Crystal & Space group & Theory & Result \\
\hline
Sc4O4I3Br & Cm & rVV10 & formation energy from the elements -2.9 eV atom⁻¹ \\
La$_{2}$ScGe$_{2}$ & Immm, No. 71 & HSE06 & formation energy from the elements -0.9 eV atom⁻¹ \\
ordered Hf$_{0.5}$Ti$_{0.5}$SiC$_{2}$ & P3m1, No. 156 & r2SCAN+D3(BJ) & frequency of the lowest Γ-point optical mode (negative values denote imaginary frequencies) 44.66 1/cm; orientationally averaged electronic relative permittivity ε$_{r}$,∞ 11.04; static refractive index n(0) averaged over directions 3.323 \\
CuAlW$_{2}$O$_{8}$ & C2/c, No. 15 & HSE06 & calculated bandgap energy 2.2 eV \\